Simulation summary

When VW$_7$ (P4/mmm, no. 123) is calculated with PBEsol, the phonon-limited resistivity at 300 K is 5 μΩ cm.

We ran r2SCAN on ZrTa$_5$Pt$_2$ (P$\bar{4}$m2, no. 115) (using the TiTa$_5$Pt$_2$ cell parameters) and found that its phonon-limited resistivity at 300 K is 102 μΩ cm.